r2SCAN meta-GGA run on TlInO3 [R-3] finished: formation energy = -1.29 eV per atom
r²SCAN+rVV10 run on Sb3Te7 [I4/mmm] finished: formation energy = 0.09 eV per atom